Formula  Symmetry  System  Functional  VBM depth below vacuum [eV]
silver metagermanate (100)  Cmc2₁, orthorhombic  4.8 Å thick film  GGA-PBEsol  5.58
digallium tetrabromide  -  (001)-cut slab, ca. 10 Å thick, outermost bromine exchanged for iodine  TASK  6.67